Computed values

Formula, Symmetry, Theory, Remark, Result
ReFe15P64, C2, r2SCAN, the magnetic order is undecided, largest local moment 0.39 Bohr magnetons; μ_0M_s 0.00 T; E(lowest non-FM order) − E(FM) -1 meV per magnetic atom
CrMn8Ni9Al18, C2/m, r2SCAN, -, largest local moment 3.00 Bohr magnetons; μ_0M_s 0.63 T; magnitude of the spin polarisation of the Fermi-level density of states 2 %; E(lowest non-FM order) − E(FM) 13 meV per magnetic atom
Co3Ru, Pm-3m, r2SCAN, -, largest local moment 2.05 Bohr magnetons; μ_0M_s 1.77 T; magnitude of the spin polarisation of the Fermi-level density of states 32 %; E(lowest non-FM order) − E(FM) 114 meV per magnetic atom
SrFeSbO5, P-1, r2SCAN, -, largest local moment 3.67 Bohr magnetons; μ_0M_s 0.00 T; E(lowest non-FM order) − E(FM) -26.3 meV per magnetic atom
Ag24FeP23S24, Cm, r2SCAN, -, largest local moment 2.75 Bohr magnetons; μ_0M_s 0.00 T; E(lowest non-FM order) − E(FM) -8 meV per magnetic atom
Cu16Fe8GeSi7Se32, C2, r2SCAN, -, largest local moment 3.29 Bohr magnetons; μ_0M_s 0.00 T; E(lowest non-FM order) − E(FM) -15 meV per magnetic atom
Co2Ni5, C2/c, r²SCAN+rVV10, -, largest local moment 2.02 Bohr magnetons; μ_0M_s 1.18 T; magnitude of the spin polarisation of the Fermi-level density of states 73 %; E(lowest non-FM order) − E(FM) 51 meV per magnetic atom
Ag2MoBr6, R-3, r²SCAN+rVV10, -, largest local moment 1.66 Bohr magnetons; μ_0M_s 0.10 T; magnitude of the spin polarisation of the Fermi-level density of states 100 %; E(lowest non-FM order) − E(FM) 37 meV per magnetic atom
2H-niobium ditelluride, P63/mmc, r²SCAN+rVV10, the magnetic order is undecided, largest local moment 0.59 Bohr magnetons; μ_0M_s 0.00 T; magnitude of the spin polarisation of the Fermi-level density of states 0.00 %; E(lowest non-FM order) − E(FM) -1 meV per magnetic atom
In36ReTe17Se18, P3m1, r²SCAN+rVV10, -, largest local moment 2.31 Bohr magnetons; μ_0M_s 0.00 T; E(lowest non-FM order) − E(FM) -1 meV per magnetic atom
chromium(III) oxychloride (CrOCl), Pmmn, r²SCAN+U+rVV10, the magnetic order is undecided, largest local moment 2.46 Bohr magnetons; μ_0M_s 0.74 T; E(lowest non-FM order) − E(FM) 0.0 meV per magnetic atom
NiGa15Bi8P8, C2, r²SCAN+rVV10, -, largest local moment 0.64 Bohr magnetons; μ_0M_s 0.00 T; magnitude of the spin polarisation of the Fermi-level density of states 0.00 %; E(lowest non-FM order) − E(FM) -27 meV per magnetic atom